Q: What does r²SCAN+U give for CoSc2ZrO6 (Ibca)?
A: The ρ is 4.68 g cm⁻³ and the decomposition energy (negative if stable) is 21 meV/atom.

Task: estimate the r²SCAN result for Sc2GaB2 (C2/m, monoclinic).
Answer: E_f -0.75 eV/atom

Task: estimate the r²SCAN+rVV10 result for HfGe4Bi5 (Pca21, orthorhombic).
Answer: magnetic moment per atom 0.00 Bohr magnetons per atom

Task: estimate the r²SCAN+rVV10 result for ZnGa2SiS6 (Fdd2, orthorhombic).
Answer: ρ 3.39 g cm⁻³, decomposition energy (negative if stable) 22 meV/atom and E_coh per atom 3.93 eV/atom

Q: What does r²SCAN give for MgZnBeO3 (Cmc21)?
A: The ρ is 4.67 g cm⁻³, the decomposition energy (negative if stable) is 62 meV/atom and the E_coh per atom is 5.05 eV/atom.

Task: estimate the r²SCAN result for BaSrZrO4 (Pmmn, orthorhombic).
Answer: E_f -3.38 eV/atom

Q: What does r²SCAN+rVV10 give for Co2GeTe5 (C2/m)?
A: The volume per atom is 24.5 A^3/atom.

Q: What does HSE06 give for SnTcO4 (I41md)?
A: The theoretical minimum direct energy gap is 2.46 eV, the ρ is 6.75 g cm⁻³ and the decomposition energy (negative if stable) is 18 meV/atom.

Task: estimate the r²SCAN result for Al3C (P21/m).
Answer: E_f -0.04 eV/atom

Task: estimate the r²SCAN+U result for Gd4MgMnCr2O12 (P-1, triclinic) (remark: the magnetic order is undecided).
Answer: magnetic moment per atom 1.25 Bohr magnetons per atom

Q: What does r²SCAN+U give for Cr2UO6 (P42/mnm, tetragonal)?
A: The ρ is 7.08 g cm⁻³ and the decomposition energy (negative if stable) is -12 meV/atom.
Experimentally, Cr2UO6 (phase not stated) has a density of 7.31 g/cm³ (calculated from X-ray cell, powder X-ray diffraction).

Task: estimate the r²SCAN+U result for β-MnO2.
Answer: modulus of rigidity 119 GPa and Young modulus 308 GPa

Task: estimate the diffusion Monte Carlo on cohesion (with LDA's fixed nodes) result for rock-salt SrSe.
Answer: diffusion Monte Carlo cohesive energy 4.53 eV/atom
In experiments on it, the cohesive energy is 191 kcal/mol (298 K).

Task: estimate the r²SCAN result for HfWRu (Pmma, orthorhombic).
Answer: theoretical E_g 0.00 eV

Q: What does r²SCAN+rVV10 give for LaGaTe3 (Pmn21, orthorhombic)?
A: The E_f is -1.12 eV/atom.

Task: estimate the r²SCAN+rVV10 result for CuRu2OI6 (P2/m, monoclinic).
Answer: ρ 5.89 g cm⁻³, decomposition energy (negative if stable) 97 meV/atom, E_coh per atom 3.13 eV/atom and Fermi-level density of states 0.42 per eV per atom

Task: estimate the r²SCAN+U result for Cr2Nb3O10 (P42/mnm, tetragonal) (remark: the magnetic order is undecided).
Answer: magnetic moment per atom 0.47 Bohr magnetons per atom

Q: What does r²SCAN give for Fe9Ni2Pt5 (P4/mmm)?
A: The theoretical E_g is 0.00 eV.

Q: What does r²SCAN give for Cr2Mo2N3 (P-3m1, trigonal)?
A: The B_0 is 289 GPa.

Q: What does PBEsol give for Co4Pd6Pt4Be (I4/mmm, tetragonal)?
A: The E_f is -0.13 eV/atom.

Q: What does r²SCAN+U+rVV10 give for CoSbO3 (P21)?
A: The maximum local magnetic moment is 2.59 μB, the saturation magnetization is 0.00 T and the energy advantage of parallel spin alignment over the best alternative arrangement is -5 meV per magnetic atom.

Task: estimate the HSE06 result for GaV2O6 (Cm, monoclinic) (remark: the magnetic order is undecided).
Answer: maximum local magnetic moment 0.71 μB and saturation magnetization 0.00 T

Task: estimate the r²SCAN+rVV10 result for a (210)-oriented LiAuTe surface (F-43m, cubic).
Answer: specific surface energy 0.53 J/m2

Q: What does r²SCAN give for MnFe3Al8 (C222)?
A: The modulus of rigidity is 68.8 GPa and the Young modulus is 170 GPa.

Task: estimate the r²SCAN+U result for MnAlBO5 (P4/nmm).
Answer: theoretical E_g 1.56 eV

Q: What does r²SCAN+U give for Ni7Fe22O40 (P-1, triclinic)?
A: The modulus of rigidity is 73 GPa and the Young modulus is 194 GPa.

Q: What does r²SCAN+DMFT at 600 K with a fixed double counting give for VPdAu (C2/c) (double counting: fixed, bands: r2scan, kelvin: 600)?
A: The percentage of magnetic-ion-derived states at the poorer edge of the DMFT gap E_g, reported as 0 if E_g is zero or set by a wide band is 0.00 %.

Q: What does r²SCAN give for the (100) surface of HfVF6 (Fm-3m)?
A: The specific surface energy is 0.47 J/m2.

Q: What does r²SCAN give for Ti4ON4 (Cmcm, orthorhombic)?
A: The B_0 is 256 GPa.

Q: What does r²SCAN give for the (100) surface of GeSe2S (P21/c)?
A: The specific surface energy is 0.04 J/m2.

Q: What does r²SCAN give for LiBa2TcO6 (Fm-3m, cubic)?
A: The ρ is 5.96 g cm⁻³, the decomposition energy (negative if stable) is -80 meV/atom and the E_coh per atom is 5.30 eV/atom.

Q: What does r²SCAN give for Na2HfS3 (C2/m, monoclinic) (metal: Na, start: crystal)?
A: The reduction limit V_red (vs. Na) is 0.35 V, the first-step Na uptake capacity is 167 mAh/g, the oxidative stability limit versus sodium is 2.42 V, the Q_ox (first step, Na extraction) is 167 mAh/g and the voltage window width ΔV (vs. Na) is 2.07 V.